Computed values

## Al₇Cu₂₄Te [No. 221], (110)-oriented surface
r²SCAN results
work function: 4.33 eV

## O₇Si₂Tl₂ [No. 12], (110)-oriented surface
r2SCAN+rVV10 results
semilocal ionisation energy: 7.24 eV
semilocal electron affinity: 5.60 eV